{"compound": "Au2RbPSe4", "space_group": "I222, No. 23", "system": "(010) slab, 8.0 Å film", "method": "HSE", "E_vac − E_CBM [eV]": 3.05}
{"compound": "YZrZn2", "space_group": "Fm-3m", "method": "GGA-PBEsol", "C44 [GPa]": 51.44, "VRH Poisson's ratio": 0.328, "longitudinal wave speed c_L in a polycrystal [km s⁻¹]": 4.493, "transverse sound velocity v_t of the polycrystalline aggregate [km s⁻¹]": 2.275, "elastic-constant Debye temperature T_D [K]": 281.2}
{"compound": "SnNi4SiO8", "space_group": "F-43m, No. 216", "method": "TM", "average volume per atom [Å³/atom]": 10.3}
{"compound": "MoSi2-type Ti2Pd", "space_group": "I4/mmm", "system": "Ir substituting for Ti, 1 in 18", "method": "MACE-MPA-0 (machine-learned potential)", "ΔE_sub [eV]": -0.46}
{"compound": "Pb2BeMgP4", "space_group": "I-4, No. 82", "method": "r²SCAN", "average volume per atom [Å³/atom]": 23.5}
{"compound": "AlZn3Ag4Ca2", "space_group": "C222, No. 21", "system": "Li_Zn center (8-fold site), 1 in 9", "method": "HSE", "ΔE_sub [eV]": -0.06}
{"compound": "Ag5Cu4", "space_group": "I4mm", "method": "DFT-LDA", "electronic density of states near the Fermi level (within about 0.4 eV) [states/eV per atom]": 0.284}
{"compound": "Hf3ZrC3N", "space_group": "Cm", "system": "O substituting for N (next to 3 Hf and 3 Zr), 1 in 6", "method": "r²SCAN", "ΔE_sub [eV]": -1.77}
{"compound": "Ga7P6As", "space_group": "R3m, No. 160", "system": "P_Ga (q = 0) center (site 2 of 7), 42-atom cell, from the pure elements", "method": "DFT-LDA", "remark": "doubtful: it includes the strain energy of another functional's geometry", "formation enthalpy [eV]": 2.67}
{"compound": "PbCs2Cl2Br2", "space_group": "I4/mmm, No. 139", "system": "(100) slab, 8.4 Å film", "method": "HSE", "calculated E_g^dir [eV]": 3.621}
{"compound": "HgCd2S2Se", "space_group": "Cmc2_1, No. 36", "method": "HSE", "calculated E_g^dir [eV]": 1.351}
{"compound": "Hf5S7Se3", "space_group": "Cm", "system": "sheet, 1 layer", "method": "rVV10", "remark": "doubtful", "electron effective mass m* [m0]": 0.42}
{"compound": "KH4F5", "space_group": "I4_1/a, No. 88", "system": "Cs_K center, 1 in 4", "method": "HSE", "unit cell dimension a [Å]": 6.468, "doped-site bond distance d_avg, averaged over the 8 nearest neighbours [Å]": 3.060, "atomic volume change ΔΩ/Ω_0 [%]": 6.240}
{"compound": "MoSi7C8", "space_group": "I-4m2", "method": "rev-vdW-DF2", "electronic density of states near the Fermi level (within about 0.4 eV) [states/eV per atom]": 0.227, "spin polarization near the Fermi level [%]": -3.27, "highest spin magnetic moment among all atomic sites [μB]": 1.114}
{"compound": "In4AlSb5", "space_group": "I-4m2", "system": "(100) surface, 6.9 Å film", "method": "HSE", "calculated E_g [eV]": 0.61}
{"compound": "ZnLi2Si", "space_group": "F-43m, No. 216", "system": "(110) slab, 8.5 Å film", "method": "r²SCAN", "remark": "doubtful: it includes the strain energy of another functional's geometry", "surface energy γ [J/m^2]": 0.76}